We ran r²SCAN on L21 MnRu2Si and found that its density of electronic states at ε_F is 0.49 per eV per atom.

When Al10Co2Y (No. 63) is calculated with r²SCAN, the density of electronic states at ε_F is 0.32 per eV per atom.